{"formula": "hydroxylated (0001) surface of α-Al2O3 with a bridging OH density of 15.3 nm⁻²", "case": "C atom (in C4H10Ga; bonded to 3 H and C; one of 2 alike) of the adsorbed product of the step O-H* + GaEt3 → O-GaEt2* + C2H6, adsorbate coverage of 0.73 per nm²", "xc": "r2SCAN+rVV10", "remark": "the product may have lower forms", "C–H bond length [angstrom]": 1.09}
{"formula": "(101) surface of α-cristobalite SiO2 with a single-silanol density of 4.9 nm⁻²", "case": "C atom (in C2H6Ga; bonded to 2 H, C and Ga) of the adsorbed product of the step O-GaEt2* → O-GaHEt* + CH2=CH2 (earlier: GaEt3 binds at O-H and loses Et as C2H6), adsorbate coverage of 0.61 per nm²", "xc": "r2SCAN+rVV10", "remark": "the product may have lower forms", "C–H bond length [angstrom]": 1.09, "internuclear distance of the carbon-carbon bond [angstrom]": 1.53, "C–Ga bond length [angstrom]": 1.95, "height above the topmost non-hydrogen atom of the adsorbate-free surface [angstrom]": 2.2}
{"formula": "fluorinated monoclinic HfO2(001), with 7.6 bridging F per nm²", "case": "C atom (bonded to 2 H and C) of intact adsorbed C2H4, coverage 0.95 per nm²", "xc": "r2SCAN+rVV10", "remark": "one of several forms of this termination; the surface is metastable, as it has a lower form", "C–H bond length [angstrom]": 1.08, "internuclear distance of the carbon-carbon bond [angstrom]": 1.33, "height above the topmost non-hydrogen atom of the adsorbate-free surface [angstrom]": 1.9}